Compound & Space group & Case & Method & Remark & Result \\
\hline
amorphous InZnO_x (In/Zn = 1/1) & - & O atom (of a hydroxyl; neighbours Zn at 2.03 Å (which has 4 O), In at 2.22 Å (6 O), In at 2.41 Å (5 O); H at 0.980 Å; 0.98 Å from the defect) at interstitial H (charge +1; as a hydroxyl; nearest metals In at 2.4 Å, Zn at 2.4 Å, In at 2.7 Å, Zn at 2.7 Å and In at 2.7 Å), 1 eV smearing, energy calibration from the experimental ZnO peak position & LAK with a full core hole on r2SCAN geometries & not checked against measurements; a learned potential made the glass & peak cross-section of the O K-edge absorption (1st of 2 peaks) 1.21 Mb; peak cross-section of the O K-edge absorption (2nd of 2 peaks) 0.86 Mb \\
bixbyite indium oxide & - & In-site Hg, charge 0, spin 1/2, on the In site with 6 O at a mean 2.19 Å, about C2 symmetry, nucleus: In with 6 O at 2.13 to 2.23 Å, 2.21 Å from the atom with the most spin, mean of 2 alike & r2SCAN on HSE06 geometries & the isotropic part lacks core polarization & isotropic ¹¹⁵In hyperfine coupling a -36.9 MHz; axial ¹¹⁵In hyperfine coupling b (A∥ = a + 2b) 1.07 MHz \\
β-Si3N4(0001) with 6.0 NH2 and 6.0 NH per nm², after adding 2.7 HCl per nm² & - & one impact of a neutral 25 eV Ar atom, incident along the normal, on a line that passes 1.67 Å from Cl 1.9 Å above the top and 1.51 Å from H 0.5 Å above the top, slab at 0 K, depths below the host's highest atom, negative above it & r2SCAN molecular dynamics & one trajectory, not a mean & kinetic energy of the slab (at 201.1 fs) 7.21 eV; kinetic energy of the slab (at 241.1 fs) 5.52 eV; kinetic energy of the slab (at 362 fs) 4.25 eV \\
the reaction HCOOH* → COOH* + H* on Ir(111) precovered with 1.2 (EtCp) per nm² & - & 1.61 nm² cell & harmonic transition-state theory on optB88-vdW//rev-vdW-DF2 & the same calculation in rev-vdW-DF2 missed its lab check on clean surfaces' barriers; any barrier to entering the layer is left out & log10 of the reaction probability per collision from the gas (300 °C, if the layer doesn't block it) -4.2 \\
α-alumina & R-3c & Mo at an interstitial site, M$_{tot}$ = 3 μ_B at q = +3, M$_{tot}$ = 2 μ_B at q = +2 & HSE & the same atoms are lower as another defect; such energies were too low in their lab check & vertical emission energy if radiative (electron capture at charge +3) 3.82 eV; vertical photoionization energy (electron release from charge +2) 6.56 eV; vertical emission energy if radiative (hole capture at charge +2) 1.55 eV; vertical photoionization energy (hole release from charge +3) 4.29 eV \\
zinc-blende boron nitride & - & Pd at an interstitial site, optimal growth conditions for doping, Pd at 0 eV on a chemical-potential scale where the pure element is 0 & r2SCAN with HSE06 band edges & a lower state may be missing; not converged with the cell's size; not checked against measurements & formation energy with Fermi level at valence band top (charge 0) 18.72 eV; formation energy with Fermi level at valence band top (charge -1) 23.88 eV; formation energy with Fermi level at valence band top (charge -2) 28.44 eV; formation energy with Fermi level in mid gap 18.72 eV \\
reaction Ni(cyclo[CCHCHCHCH])(Cp)* → Ni(Cp)* + cyclo[CCHCHCHCH]* on Al/Ni-terminated NiAl(110) & - & - & harmonic transition-state theory on RPBE//rev-vdW-DF2 & an adsorbate's ring lies on the surface, and has nearly left its metal; the saddle has no imaginary mode on a rigid slab & log10 of the forward rate constant in s⁻¹ (200 °C) 9.1; log10 of the forward rate constant in s⁻¹ (300 °C) 9.7; log10 of the forward rate constant in s⁻¹ (400 °C) 10.1 \\
amorphous InGaO_x (In/Ga = 1/5) & - & In atom (bonded to 6 O; 3.01 Å from the defect) at interstitial H (charge -1; as a hydroxyl; nearest metals Ga at 2.4 Å, In at 2.6 Å, Ga at 2.7 Å, Ga at 2.9 Å and Ga at 2.9 Å) & HSE06 on r2SCAN geometries & such values missed their lab check, which had only other elements; a learned potential made the glass; metals trap two of the electrons, and in HSE06 such forms are almost never as stable as charge +1; the sign means little, as η is near 1 & quadrupole coupling C_Q of ¹¹⁵In 164 MHz \\